Task: estimate the LDA result for fluorite CdF2 (under biaxial strain of +2.4% in the (111) plane).
Answer: strain energy 4.836 meV per atom and average in-plane stress (σxx + σyy)/2 (tensile > 0) 2.707 GPa

Task: estimate the optB86b-vdW+U result for rhombohedral BaO3Ti (space group R3m) (under biaxial strain of -1.6% in the (0001) plane) (remark: doubtful).
Answer: strain energy 8.785 meV per atom and average in-plane stress (σxx + σyy)/2 (tensile > 0) -6.527 GPa

Q: What does PBEsol give for BaPbS2 (space group R-3m) (-3% uniaxial strain along [11-20])?
A: The strain energy is 4.518 meV per atom and the stress along the uniaxial loading direction (positive for tension) is -1.639 GPa.

Q: What does r²SCAN+rVV10 give for Sn3PtSe8 (space group P-3m1) (-0.8% biaxial strain in the (0001) plane)?
A: The strain energy is 1.461 meV per atom and the average in-plane stress (σxx + σyy)/2 (tensile > 0) is -1.154 GPa.

Q: What does PET-OMat-S (machine-learned potential) give for ordered Ta0.75Nb0.25C (space group Cmmm) (uniaxial ε_[001] = +3%, ε⊥ = 0)?
A: The strain energy is 15.68 meV per atom and the stress along the uniaxial loading direction (positive for tension) is 14.45 GPa.

Q: What does PBE give for YAl3O6 (space group C2/m) (+1.5% biaxial strain in the (001) plane)?
A: The strain energy is 4.917 meV per atom and the average in-plane stress (σxx + σyy)/2 (tensile > 0) is 4.684 GPa.

Q: What does PET-MAD-S 1.6+D3(BJ) (machine-learned potential) give for FHfN (space group F-43m) (-1.2% [111] uniaxial strain)?
A: The strain energy is 0.701 meV per atom and the stress along the uniaxial loading direction (positive for tension) is -1.731 GPa.

Q: What does PBE+D3(BJ) give for SnSiO4 (space group P2) (-1.6% biaxial strain in the (100) plane)?
A: The strain energy is 1.448 meV per atom and the average in-plane stress (σxx + σyy)/2 (tensile > 0) is -1.086 GPa.

Task: estimate the PBE result for AsIn4PSb2 (space group R3m) (under biaxial strain of -0.5% in the (0001) plane).
Answer: strain energy 0.462 meV per atom and average in-plane stress (σxx + σyy)/2 (tensile > 0) -0.459 GPa

Q: What does PBEsol give for Ge13Si (space group R3m) (under biaxial strain of +3% in the (10-10) plane)?
A: The strain energy is 17.78 meV per atom and the average in-plane stress (σxx + σyy)/2 (tensile > 0) is 4.007 GPa.

Task: estimate the PBEsol result for Al2AsSb (space group P3m1) (-3% biaxial strain in the (0001) plane, other dimensions held).
Answer: strain energy 23.11 meV per atom and average in-plane stress (σxx + σyy)/2 (tensile > 0) -5.070 GPa

Task: estimate the PBE result for Cu2GaInSe4 (space group I-42m) (uniaxial ε_[001] = +2.25%, ε⊥ = 0).
Answer: strain energy 2.626 meV per atom and stress along the uniaxial loading direction (positive for tension) 1.666 GPa

Task: estimate the rVV10 result for HfS2Se2Sn (space group P3m1) (-0.75% [11-20] uniaxial strain).
Answer: strain energy 0.465 meV per atom and stress along the uniaxial loading direction (positive for tension) -0.803 GPa

Q: What does PET-OMAD-S (machine-learned potential) give for Ge2Se2SnTe (space group Imm2) (applied [001]–[100] shear of +4.5%)?
A: The strain energy is 7.716 meV per atom and the shear stress component is 2.198 GPa.

Task: estimate the r2SCAN result for orthorhombic LaScO3 (space group Pnma) (+4.5% uniaxial strain along [100], other dimensions held).
Answer: strain energy 20.52 meV per atom and stress along the uniaxial loading direction (positive for tension) 10.61 GPa

Q: What does PBEsol give for Ge2Si3Sn (space group P3m1) (ε_biax = +3.6% in the (0001) plane, all other strains zero)?
A: The strain energy is 30.30 meV per atom and the average in-plane stress (σxx + σyy)/2 (tensile > 0) is 5.389 GPa.